Calculated properties

Crystal & Space group & Method & Remark & Result \\
\hline
Ba2NiIrIn4 intermetallic & Amm2 & r²SCAN & metallic, and in good metals electrons carry most of the heat & bulk over shear modulus 1.86; longitudinal sound speed 3.27 km/s; transverse sound speed 1.83 km/s; mean sound speed 2.03 km/s; Debye temperature 204 K; minimum lattice thermal conductivity 0.44 W/(m K) \\
CrCsO3F & Cc & r²SCAN & - & formation energy -2.21 eV/atom \\
cesium lanthanum silver sulfide (CsLa2Ag3S5) & Cmcm & r2SCAN+rVV10 & - & hole mass (along a) 1.1 m_e; hole mass (along c) 1.4 m_e; hole mass (along b) 3.0 m_e \\
scandium tin oxide (Sc2SnO2) & I4/mmm & r²SCAN & - & volume 17.1 Å³/atom \\
cobalt iridium antimonide (Co2IrSb6) & P-31m & r²SCAN & - & elastic constant (C11) 186 GPa; elastic constant (C12) 69.4 GPa; elastic constant (C13) 78.5 GPa; elastic constant (C33) 130 GPa; elastic constant (C44) 78.0 GPa; elastic constant (C15) 7.1 GPa \\
GaSc4SiC2 & P-6m2 & r²SCAN & - & field gradient Vzz (C) 0.51 ×10²¹ V/m²; field gradient's asymmetry (C) 0.00 \\
lithium thulium yttrium telluride (Li4TmY3Te8) & R-3m & r2SCAN+rVV10 shifted to the HSE06 gap & - & refractive index at long wavelengths 2.75; electronic permittivity 7.55; refractive index at 589 nm 3.12; birefringence at long wavelengths 0.122; birefringence at 589 nm 0.242; onset of direct absorption at 1 per μm 2.80 eV \\
C10H12ClNO3S & P-1 & r2SCAN+rVV10 & - & quadrupole coupling size (S) 9.27 MHz; highest NQR line (S) 4.64 MHz; field gradient Vzz (Cl) 36.2 ×10²¹ V/m²; field gradient's asymmetry (Cl) 0.15; quadrupole coupling size (Cl) 71.5 MHz; highest NQR line (Cl) 35.9 MHz \\
potassium calcium bromide (K4CaBr6) & R-3c & r2SCAN+rVV10 & - & mean Bader basin volume (K) 22.1 Å³; mean Bader basin volume (Ca) 13.2 Å³; mean Bader basin volume (Br) 42.7 Å³ \\
K2Po5 & C2/m & HSE06 & - & computed band gap 0.00 eV \\
Y2Co3Ga intermetallic & P6_3/mmc & r²SCAN & - & electrons per atom (filled shells, Ga 4p) 2.7; band centre from the Fermi level (filled shells, Ga 4p) -2.59 eV \\
C2H8I2N4S2 & C2/c & r2SCAN+rVV10 shifted to the HSE06 gap & - & refractive index at 589 nm (at 28° from a) 1.79; refractive index at 589 nm (along b) 2.22; refractive index at 589 nm (at 52° from c) 2.44 \\
Ca6Ag2S & P21/c & r²SCAN & - & field gradient Vzz (Ag) 3.82 ×10²¹ V/m²; field gradient's asymmetry (Ag) 0.65; field gradient Vzz (S) 0.89 ×10²¹ V/m²; field gradient's asymmetry (S) 0.72; quadrupole coupling size (S) 1.49 MHz; highest NQR line (S) 0.804 MHz \\
sodium gadolinium rhodium hydride (NaGdRhH6) & F-43m & r²SCAN & - & colour CIELAB (L*) 40; colour CIELAB (a*) 22; colour CIELAB (b*) 8; colour CIELAB (C*) 23 \\
NiRh3 intermetallic & Pmmm & r²SCAN & - & states at the Fermi level per eV per atom of its element (Ni 3d) 1.30; states at the Fermi level per eV per atom of its element (Rh 4d) 1.36 \\
ordered In0.5Al0.5Se & I4/mcm & r2SCAN+rVV10 & - & reflectance (450 nm) 30 %; reflectance (550 nm) 28 %; reflectance (633 nm) 27 %; reflectance (650 nm) 27 % \\